r²SCAN+rVV10 run on unsupported 8-cation-layer (011) slab cleaved from ferroelectric o-Hf₀.₅Zr₀.₅O₂ (Pca21), polar axis c, Hf and Zr in alternate planes, with 1 NH3 taken up on each face per 37 Å² cell (remark: not checked against measurements; includes the effect of the field from its faces' net charge; it may have no barrier to the lower form; only metastable) finished: surface excess stress per side of the slab, parallel to the 5.25 Å cell axis (negative if compressive) = -1.22 N/m, surface excess stress per side of the slab, at right angles to the 5.25 Å cell axis (negative if compressive) = 0.20 N/m, magnitude of the excess shear stress per face along the 5.25 Å cell edge = 0.26 N/m